Simulation summary

| Formula | Case | Method | Remark | Result |
|---|---|---|---|---|
| amorphous InGaZnO4 of low density (5.24 g/cm³) | O atom (bonded to 3 In and 1 Zn at 2.04 to 2.24 Å), defect-free, quenched sample 6 | r2SCAN with semicore states | such values missed their lab check; a learned potential made the glass | ¹⁷O QCC (C_Q) 2.02 MHz |
| amorphous SiO2 with 4.1 OH per nm² | surface O atom (bonded to Si, and to Hf of the adsorbate; 0.4 Å below the adsorbate-free surface's top heavy atom) beside the adsorbed product of the step O-H* + Hf(NEtMe)4 → O-Hf(NEtMe)3* + HNEtMe, coverage 0.69 per nm² | r2SCAN+rVV10 | one small patch, and a learned potential made the glass; the surface is metastable, as it has a lower form; the product may have lower forms | d(O–Si) 1.59 Å; O–Hf bond length to the adsorbate 1.97 Å |